DFT results

r2SCAN meta-GGA predicts that SiGe (F-43m) with a substitutional zinc concentration of 1.5×10²¹ cm⁻³ (6.25% of the silicon sublattice) (ordered alloy, periodically repeated neutral dopants, lattice constants fixed at the undoped r2SCAN values, no SOC) (remark: not checked against measurements) has a cell volume times rms matrix element of the dopant potential between valence states separated by 0.80 Å⁻¹ and lying 0.36 eV from the band edge of 170 eV Å³. HISS gives N_S in sphalerite (ZnS) (spin magnetic moments of 1 and 0 μB in charge states +2 and +1, respectively) (remark: it has rearranged away from the named sites; such values missed their lab check) a photoluminescence linewidth at 0 K for recombination of a conduction-band electron with the defect in charge state +2 of 0.21 eV.